Calculated properties

Q: What does HISS give for S on O's site next to interstitial H in monoclinic HfO2 (space group P21/c) (on the O site with 3 Hf neighbours at a mean 2.08 Å, net spin 0 μB at charge +1 and 1 μB at charge 0) (remark: one charge is never the lowest (negative U); such values missed their lab check)?
A: The structural relaxation energy of the q = +1 state from the atomic positions of the q = 0 state is 1.07 eV, the dimensionless Huang–Rhys coupling constant S for the defect relaxing in charge state +1 from its charge 0 geometry is 28, the ħΩ (charge +1, +1/0 configuration coordinate) is 32 meV and the ħΩ (charge 0, +1/0 configuration coordinate) is 29 meV.